Simulation summary

HSE06 gives the Sr-Pd-Bi compound SrPd2Bi2 in #11 (r2SCAN-optimized geometry with lattice parameters b < a < c) (remark: without dispersion, so weakly bound layers or chains may lie too far apart) a constant-mean-free-path ρλ (harmonic mean over the three principal axes) of 19.8 ×10⁻¹⁶ Ω m².
optB88-vdW//r²SCAN+rVV10 predicts that the reaction MoO2Cl* + H2 → MoHO2* + HCl on TiN(111), with a full layer of O in the places of the next N, and H on one O in three, carrying the product of O-H* + MoO2Cl2 → O-MoO2Cl* + HCl (cell footprint 0.93 nm²) (remark: not checked against measurements; a structure isn't fully relaxed; includes a surface proton's move) has an ETS − EIS, with the adsorbed state as initial state (IS) of 1.50 eV.
r²SCAN+rVV10 predicts that a vacancy of S beside a vacancy of S in the same plane in free-standing monolayer 1T-SnS2 has a stable defect charge q (EF = midgap) of 1 e.
harmonic transition-state theory on r²SCAN+rVV10//rev-vdW-DF2 predicts that the reaction Ru(tmm)(CO)3* → Ru(CO)3* + tmm* on Ru(0001) precovered with 3.8 NH per nm² (1.59 nm² cell, tmm: trimethylenemethane) (remark: the same calculation in rev-vdW-DF2 missed its lab check on clean surfaces' barriers; the barrier may be too high, as the path starts above the reactants' lowest state; DFT didn't follow the whole path; may be too fast, as any rise to the separated fragments isn't counted) has a log10 of the reactive sticking coefficient at 300 °C, neglecting site blocking by the layer of 0.0.
PBE0-D3(BJ) on r²SCAN+rVV10 geometries gives one Ar atom in glassy Al2O3 (remark: not checked against measurements; a learned potential made the glass; in some cells counted from a lower form of the glass) an E_sol (most stable site, vs. free gas, < 0 if bound, median of 5 cells) of 1.13 eV.
r²SCAN gives a Ga atom (bonded to 4 O; 3.31 Å from the defect) at interstitial H (charge -1; as a hydroxyl; nearest metals In at 2.6 Å, In at 2.7 Å, In at 2.8 Å, In at 2.8 Å and Zn at 3.1 Å) in amorphous InGaZnO_x (In/Ga/Zn molar ratio 4/2/3) (remark: such values missed their lab check; a learned potential made the glass; it may ionize in a larger cell; metals trap two of the electrons, and in HSE06 such forms are almost never as stable as charge +1; includes a lasting rearrangement of the glass) a ⁷¹Ga quadrupole coupling constant (C_Q) of -24.0 MHz and an asymmetry parameter η of the electric field gradient tensor of 0.79.
BEEF-vdW on rescaled rev-vdW-DF2 geometries gives Si_Co in CoSi(100) (Co/Si termination, site depth 3.0 Å) (remark: the same calculation in rev-vdW-DF2 missed its lab check on pure metals; the clean slab may be magnetic; metastable, as a structure with a displaced host atom lies lower) a Si_Co defect formation energy (μ_Si from solid Si, μ_Co from ferromagnetic bulk Co) of 2.09 eV.
r²SCAN+rVV10 predicts that bilayer MoS2 (0° twist, sliding from AbA BcB to AbA CaC) (strain: -2% biaxial, stacking order: bottom → top, anions: uppercase) (remark: this method missed its lab check) has a width of a shear domain wall in the Frenkel–Kontorova model of 4.48 nm.